First-principles data

* beta-manganous sulfide: rev-vdW-DF2 lattice constant a 5.432 Å; vs measured: a = 5.61 Å (zincblende, red form)
* zinc telluride: HSE06+D3 isotropic shear modulus 25.0 GPa, isotropic Young's modulus 65.1 GPa, isotropic Poisson's ratio 0.300, elastic constant C11 75.3 GPa, elastic constant C12 43.7 GPa, elastic constant C13 43.7 GPa; vs measured: shear modulus 23.5 GPa, Young's modulus 64 GPa (zincblende, isotropic polycrystal average), Poisson's ratio 0.3, C11 72.2 GPa (cubic), C12 40.7 GPa (cubic)
* delta-tantalum(III) nitride (Fm$\bar{3}$m, #225): DFT (PBEsol) formation energy -1.04 eV/atom; vs measured: TaN (hexagonal): formation enthalpy -251 kJ/mol (298 K)
* platinous sulfide (P4$_2$/mmc, #131), on the r2SCAN structure: hybrid DFT (HSE06) calculated least direct gap 1.76 eV; vs measured: band gap 0.64 eV (tetragonal, B17, polycrystal, thermal gap, p-type)